First-principles data

| Formula | Case | Theory | Remark | Result |
|---|---|---|---|---|
| Ga-Zn-O in the amorphous phase (Ga:Zn at. ratio 5:1) | Ga atom (neighbours O at 1.84, 1.85, 1.87 and 1.87 Å; nearest metal Zn at 2.80 Å; 5.1 Å from the defect) at an O vacancy (charge +1; the missing O was bonded to 3 Ga; nearest metals Ga at 2.0 Å, Ga at 2.4 Å, Ga at 2.5 Å, Ga at 3.1 Å and Zn at 3.5 Å) | LAK on r2SCAN geometries | a learned potential made the glass; this form is never the stable one in HSE06 | net s spin on the atom (in its PAW sphere) 0.005 electrons; net p spin on the atom (in its PAW sphere) 0.004 electrons; net d spin on the atom (in its PAW sphere) 0.001 electrons |
| Ga-Zn-O in the amorphous phase (Ga:Zn at. ratio 1:5) | Zn atom (neighbours O at 1.94, 1.94 and 1.96 Å; nearest metal Zn at 2.94 Å; 2.03 Å from the defect) at an O vacancy (charge +1; the missing O was bonded to 4 Zn; nearest metals Zn at 1.5 Å, Zn at 2.0 Å, Zn at 2.0 Å, Zn at 2.9 Å and Zn at 3.5 Å) | HSE06 on r2SCAN geometries | a learned potential made the glass; this form is never the stable one in HSE06 | net s spin on the atom (in its PAW sphere) 0.023 electrons; net p spin on the atom (in its PAW sphere) 0.030 electrons; net d spin on the atom (in its PAW sphere) 0.007 electrons |
| amorphous Ga2O3 | Ga atom (neighbours O at 1.87, 1.89, 1.89 and 2.01 Å; nearest metal Ga at 2.86 Å; 1.73 Å from the defect) at an O vacancy (charge +1; the missing O was bonded to 3 Ga; nearest metals Ga at 1.7 Å, Ga at 1.9 Å, Ga at 2.4 Å, Ga at 3.3 Å and Ga at 3.6 Å) | r²SCAN | a learned potential made the glass; this form is never the stable one in HSE06 | net s spin on the atom (in its PAW sphere) 0.051 electrons; net p spin on the atom (in its PAW sphere) 0.054 electrons; net d spin on the atom (in its PAW sphere) 0.014 electrons |
| amorphous InGaZnO4 | H atom (neighbours In at 1.87 Å (which has 5 O), In at 2.09 Å (4 O); nearest O at 2.65 and 2.73 Å) at an O vacancy holding one H (charge 0; as H on metal; the missing O was bonded to 1 In, 1 Ga and 1 Zn; nearest metals In at 1.9 Å, Zn at 2.0 Å, Ga at 2.3 Å, In at 2.8 Å and In at 3.5 Å) | HSE06 on r2SCAN geometries | a learned potential made the glass; it may ionize in a larger cell; this form is never the stable one in HSE06 | net s spin on the atom (in its PAW sphere) 0.028 electrons |
| amorphous multicomponent oxide with In, Ga and Zn cations in a mole ratio of 1:1:4 | In atom (neighbours O at 2.07, 2.12, 2.13, 2.16 and 2.29 Å; nearest metal Zn at 3.11 Å; 5.38 Å from the defect) at an O vacancy holding one H (charge 0; as H on metal; the missing O was bonded to 2 Ga and 2 Zn; nearest metals Zn at 1.4 Å, Ga at 1.9 Å, Ga at 2.3 Å, Zn at 2.6 Å and Zn at 3.0 Å) | HSE06 on r2SCAN geometries | a learned potential made the glass; this form is never the stable one in HSE06 | net s spin on the atom (in its PAW sphere) -0.001 electrons; net p spin on the atom (in its PAW sphere) -0.002 electrons; net d spin on the atom (in its PAW sphere) 0.000 electrons |
| amorphous multicomponent oxide with In, Ga and Zn cations in a mole ratio of 1:2:1 | In atom (neighbours O at 2.06, 2.10, 2.12, 2.16, 2.40 and 2.64 Å; nearest metal Ga at 3.18 Å; 4.85 Å from the defect) at an O vacancy (charge +1; the missing O was bonded to 1 In, 1 Ga and 1 Zn; nearest metals Ga at 1.9 Å, Zn at 2.0 Å, In at 2.9 Å, Ga at 3.1 Å and Ga at 3.2 Å) | LAK on r2SCAN geometries | a learned potential made the glass; this form is never the stable one in HSE06 | net s spin on the atom (in its PAW sphere) 0.002 electrons; net p spin on the atom (in its PAW sphere) 0.001 electrons; net d spin on the atom (in its PAW sphere) 0.001 electrons |
| amorphous multicomponent oxide with In, Ga and Zn cations in a mole ratio of 2:1:2 | O atom (neighbours Zn at 2.05 Å (which has 4 O), In at 2.16 Å (5 O), In at 2.28 Å (5 O), In at 2.38 Å (5 O); 2.35 Å from the defect) with the most spin in its sphere at interstitial H (charge 0; as H on metal; nearest metals Zn at 1.7 Å, In at 2.0 Å, Zn at 3.1 Å, In at 3.2 Å and Ga at 3.3 Å) | HSE06 on r2SCAN geometries | a learned potential made the glass; the structure isn't a minimum in HSE06; this form is never the stable one in HSE06 | net s spin on the atom (in its PAW sphere) 0.005 electrons; net p spin on the atom (in its PAW sphere) 0.202 electrons |
| amorphous multicomponent oxide with In, Ga and Zn cations in a mole ratio of 2:1:1 | In atom (neighbours O at 2.06, 2.09, 2.13, 2.23 and 2.26 Å; nearest metal Ga at 3.04 Å; 2.41 Å from the defect) at an O vacancy (charge +1; the missing O was bonded to 3 In and 1 Zn; nearest metals In at 1.9 Å, Zn at 2.2 Å, In at 2.3 Å, In at 2.4 Å and Ga at 3.3 Å) | r²SCAN | a learned potential made the glass; this form is never the stable one in HSE06 | net s spin on the atom (in its PAW sphere) 0.018 electrons; net p spin on the atom (in its PAW sphere) 0.017 electrons; net d spin on the atom (in its PAW sphere) 0.011 electrons |
| In-Ga-O in the amorphous phase (In:Ga at. ratio 1:1) | Ga atom (neighbours O at 1.83, 1.84, 1.87 and 1.90 Å; H at 1.92 Å; nearest metal Ga at 3.06 Å; 1.92 Å from the defect) at interstitial H (charge 0; as H on metal; nearest metals Ga at 1.9 Å, Ga at 2.5 Å, In at 2.7 Å, Ga at 2.7 Å and In at 2.7 Å) | HSE06 on r2SCAN geometries | a learned potential made the glass; this form is never the stable one in HSE06 | net s spin on the atom (in its PAW sphere) -0.010 electrons; net p spin on the atom (in its PAW sphere) -0.003 electrons; net d spin on the atom (in its PAW sphere) 0.018 electrons |
| In-Zn-O in the amorphous phase (In:Zn at. ratio 1:1) | Zn atom (neighbours O at 1.87, 1.91 and 2.00 Å; H at 1.63 Å; nearest metal Zn at 2.85 Å; 1.63 Å from the defect) at interstitial H (charge 0; as H on metal; nearest metals Zn at 1.6 Å, Zn at 1.9 Å, In at 2.4 Å, Zn at 3.1 Å and Zn at 3.2 Å) | HSE06 on r2SCAN geometries | a learned potential made the glass; the structure isn't a minimum in HSE06; this form is never the stable one in HSE06 | net s spin on the atom (in its PAW sphere) -0.010 electrons; net p spin on the atom (in its PAW sphere) 0.031 electrons; net d spin on the atom (in its PAW sphere) 0.071 electrons |
| amorphous multicomponent oxide with In, Ga and Zn cations in a mole ratio of 1:3:6 | O atom (neighbours Zn at 2.07 Å (which has 4 O), In at 2.10 Å (5 O), Zn at 2.11 Å (5 O), In at 2.12 Å (4 O); 2.76 Å from the defect) at an O vacancy (charge +1; the missing O was bonded to 3 In and 1 Zn; nearest metals In at 2.3 Å, Zn at 2.5 Å, In at 2.5 Å, In at 2.6 Å and In at 3.0 Å) | HSE06 on r2SCAN geometries | a learned potential made the glass; it may ionize in a larger cell; this form is never the stable one in HSE06 | net s spin on the atom (in its PAW sphere) 0.010 electrons; net p spin on the atom (in its PAW sphere) 0.063 electrons |
| In-Zn-O in the amorphous phase (In:Zn at. ratio 1:2) | O atom (neighbours Zn at 1.99 Å (which has 4 O), Zn at 2.02 Å (4 O), Zn at 2.07 Å (4 O), In at 2.25 Å (5 O); 3.0 Å from the defect) at an O vacancy (charge +1; the missing O was bonded to 2 In and 1 Zn; nearest metals Zn at 1.7 Å, In at 1.8 Å, In at 2.3 Å, In at 3.3 Å and Zn at 3.6 Å) | r²SCAN | a learned potential made the glass; this form is never the stable one in HSE06 | net s spin on the atom (in its PAW sphere) 0.005 electrons; net p spin on the atom (in its PAW sphere) 0.078 electrons |
| amorphous multicomponent oxide with In, Ga and Zn cations in a mole ratio of 1:1:2 | In atom (neighbours O at 2.10, 2.16, 2.17, 2.18, 2.23 and 2.30 Å; nearest metal Zn at 3.11 Å; 3.36 Å from the defect) at interstitial H (charge 0; as H on metal; nearest metals Zn at 1.7 Å, In at 1.8 Å, Zn at 2.7 Å, Ga at 3.3 Å and In at 3.4 Å) | LAK on r2SCAN geometries | a learned potential made the glass; the structure isn't a minimum in HSE06; this form is never the stable one in HSE06 | net s spin on the atom (in its PAW sphere) -0.003 electrons; net p spin on the atom (in its PAW sphere) -0.004 electrons; net d spin on the atom (in its PAW sphere) 0.000 electrons |
| Ga-Zn-O in the amorphous phase (Ga:Zn at. ratio 1:1) | Zn atom (neighbours O at 1.98, 2.00, 2.04 and 2.05 Å; H at 2.03 Å; nearest metal Ga at 2.82 Å; 1.9 Å from the defect) at an O vacancy holding one H (charge 0; as H on metal; the missing O was bonded to 2 Ga and 1 Zn; nearest metals Zn at 1.9 Å, Ga at 1.9 Å, Ga at 2.3 Å, Zn at 3.3 Å and Ga at 3.3 Å) | HSE06 on r2SCAN geometries | a learned potential made the glass; this form is never the stable one in HSE06 | net s spin on the atom (in its PAW sphere) 0.002 electrons; net p spin on the atom (in its PAW sphere) 0.002 electrons; net d spin on the atom (in its PAW sphere) 0.003 electrons |
| In-Zn-O in the amorphous phase (In:Zn at. ratio 1:3) | In atom (neighbours O at 2.07, 2.10, 2.21, 2.21 and 2.27 Å; nearest metal Zn at 3.37 Å; 4.42 Å from the defect) at an O vacancy (charge +1; the missing O was bonded to 2 In and 2 Zn; nearest metals In at 1.8 Å, In at 2.3 Å, Zn at 2.5 Å, Zn at 2.9 Å and Zn at 2.9 Å) | HSE06 on r2SCAN geometries | a learned potential made the glass; it may ionize in a larger cell; this form is never the stable one in HSE06 | net s spin on the atom (in its PAW sphere) 0.003 electrons; net p spin on the atom (in its PAW sphere) 0.000 electrons; net d spin on the atom (in its PAW sphere) 0.000 electrons |
| amorphous multicomponent oxide with In, Ga and Zn cations in a mole ratio of 1:3:2 | Ga atom (neighbours O at 1.80, 1.82 and 1.83 Å; H at 1.74 Å; nearest metal Ga at 3.05 Å; 1.74 Å from the defect) at an O vacancy holding one H (charge 0; as H on metal; the missing O was bonded to 3 Ga; nearest metals Ga at 1.9 Å, Ga at 1.9 Å, Ga at 2.0 Å, Ga at 3.3 Å and Ga at 3.3 Å) | r²SCAN | a learned potential made the glass; it may ionize in a larger cell; this form is never the stable one in HSE06 | net s spin on the atom (in its PAW sphere) 0.010 electrons; net p spin on the atom (in its PAW sphere) 0.014 electrons; net d spin on the atom (in its PAW sphere) 0.004 electrons |
| amorphous In-Ga-Zn oxide (In:Ga:Zn = 5:1:6) | Zn atom (neighbours O at 1.89, 1.92 and 1.95 Å; nearest metal Zn at 2.77 Å; 1.81 Å from the defect) at an O vacancy (charge +1; the missing O was bonded to 1 In, 1 Ga and 2 Zn; nearest metals Zn at 1.8 Å, Zn at 1.8 Å, In at 2.6 Å, Ga at 2.9 Å and Zn at 3.5 Å) | r²SCAN | a learned potential made the glass; it may ionize in a larger cell; this form is never the stable one in HSE06 | net s spin on the atom (in its PAW sphere) 0.038 electrons; net p spin on the atom (in its PAW sphere) 0.046 electrons; net d spin on the atom (in its PAW sphere) 0.008 electrons |
| amorphous In-Ga-Zn oxide (In:Ga:Zn = 10:1:1) | O atom (neighbours Ga at 1.86 Å (which has 4 O), In at 2.08 Å (3 O), In at 2.10 Å (4 O); 3.23 Å from the defect) at an O vacancy holding one H (charge 0; as H on metal; the missing O was bonded to 3 In; nearest metals In at 2.1 Å, In at 2.1 Å, In at 3.1 Å, In at 3.7 Å and Ga at 3.7 Å) | r²SCAN | a learned potential made the glass; it may ionize in a larger cell; this form is never the stable one in HSE06 | net s spin on the atom (in its PAW sphere) 0.008 electrons; net p spin on the atom (in its PAW sphere) 0.032 electrons |
| amorphous In-Ga oxide (In:Ga = 1:2) | In atom (neighbours O at 2.08, 2.10, 2.11, 2.14 and 2.25 Å; nearest metal Ga at 2.98 Å; 4.78 Å from the defect) at an O vacancy holding two H (charge +1; as H2; the missing O was bonded to 4 Ga; nearest metals Ga at 1.9 Å, Ga at 2.2 Å, Ga at 2.3 Å, Ga at 2.3 Å and Ga at 3.3 Å) | r²SCAN | a learned potential made the glass; this form is never the stable one in HSE06 | net s spin on the atom (in its PAW sphere) 0.004 electrons; net p spin on the atom (in its PAW sphere) 0.002 electrons; net d spin on the atom (in its PAW sphere) 0.001 electrons |
| amorphous In-Ga oxide (In:Ga = 1:5) | O atom (neighbours Ga at 1.91 Å (which has 4 O), Ga at 1.92 Å (4 O), In at 2.12 Å (5 O); 1.93 Å from the defect) at an O vacancy (charge +1; the missing O was bonded to 1 In and 2 Ga; nearest metals Ga at 1.6 Å, Ga at 1.7 Å, In at 2.6 Å, Ga at 3.3 Å and In at 3.7 Å) | LAK on r2SCAN geometries | a learned potential made the glass; this form is never the stable one in HSE06 | net s spin on the atom (in its PAW sphere) 0.009 electrons; net p spin on the atom (in its PAW sphere) 0.049 electrons |
| amorphous multicomponent oxide with In, Ga and Zn cations in a mole ratio of 4:2:3 | In atom (neighbours O at 2.09, 2.12, 2.21, 2.23 and 2.26 Å; H at 2.04 Å; nearest metal Ga at 3.01 Å; 2.04 Å from the defect) at interstitial H (charge 0; as H on metal; nearest metals Zn at 1.8 Å, In at 2.0 Å, Zn at 3.1 Å, In at 3.1 Å and Zn at 3.1 Å) | HSE06 on r2SCAN geometries | a learned potential made the glass; the structure isn't a minimum in HSE06; this form is never the stable one in HSE06 | net s spin on the atom (in its PAW sphere) -0.002 electrons; net p spin on the atom (in its PAW sphere) 0.015 electrons; net d spin on the atom (in its PAW sphere) 0.017 electrons |
| amorphous multicomponent oxide with In, Ga and Zn cations in a mole ratio of 1:4:1 | O atom (neighbours Ga at 1.93 Å (which has 5 O), Ga at 1.96 Å (3 O), In at 2.19 Å (5 O); 2.74 Å from the defect) at an O vacancy holding two H (charge +1; as H2; the missing O was bonded to 3 Ga; nearest metals Ga at 1.9 Å, Ga at 2.4 Å, Ga at 2.8 Å, Ga at 3.0 Å and Ga at 3.2 Å) | LAK on r2SCAN geometries | a learned potential made the glass; this form is never the stable one in HSE06 | net s spin on the atom (in its PAW sphere) 0.007 electrons; net p spin on the atom (in its PAW sphere) 0.052 electrons |
| amorphous multicomponent oxide with In, Ga and Zn cations in a mole ratio of 2:1:3 | Zn atom (neighbours O at 1.95, 1.98, 2.01 and 2.06 Å; H at 1.88 Å; nearest metal Zn at 2.87 Å; 1.88 Å from the defect) at interstitial H (charge 0; as H on metal; nearest metals Zn at 1.8 Å, Zn at 1.9 Å, Zn at 2.6 Å, Ga at 2.6 Å and Zn at 3.0 Å) | HSE06 on r2SCAN geometries | a learned potential made the glass; the structure isn't a minimum in HSE06; this form is never the stable one in HSE06 | net s spin on the atom (in its PAW sphere) -0.007 electrons; net p spin on the atom (in its PAW sphere) 0.005 electrons; net d spin on the atom (in its PAW sphere) 0.036 electrons |
| amorphous multicomponent oxide with In, Ga and Zn cations in a mole ratio of 2:3:1 | In atom (neighbours O at 2.07, 2.10, 2.11, 2.12 and 2.20 Å; nearest metal Ga at 3.11 Å; 5.01 Å from the defect) at an O vacancy (charge +1; the missing O was bonded to 3 In; nearest metals In at 1.7 Å, In at 2.2 Å, In at 2.3 Å, Ga at 3.1 Å and Zn at 3.4 Å) | r²SCAN | a learned potential made the glass; this form is never the stable one in HSE06 | net s spin on the atom (in its PAW sphere) 0.004 electrons; net p spin on the atom (in its PAW sphere) 0.003 electrons; net d spin on the atom (in its PAW sphere) 0.001 electrons |